Calculated properties

Q: What does r²SCAN molecular dynamics give for the recoil ejection of Ga(OH) from the surface of rearranged form of amorphous InGaZnO4 with OH (kick along the outward normal to the group Ga(OH) as a whole, which has 3 Ga-O bonds to the surface and whose Ga lies 2.48 Å below the highest atom, 1.16 nm² cell at 0 K, one trajectory after a recoil of 16.61 eV) (remark: may be off, as the trajectory didn't conserve energy well; a learned potential made the glass)?
A: The Δz(Ga(OH), t = 8.73 fs) is 0.520 angstrom, the Δz(Ga(OH), t = 17.73 fs) is 1.03 angstrom, the Δz(Ga(OH), t = 28.23 fs) is 1.56 angstrom, the Δz(Ga(OH), t = 38.73 fs) is 2.03 angstrom, the Δz(Ga(OH), t = 52.23 fs) is 2.55 angstrom and the Δz(Ga(OH), t = 65.73 fs) is 3.01 angstrom.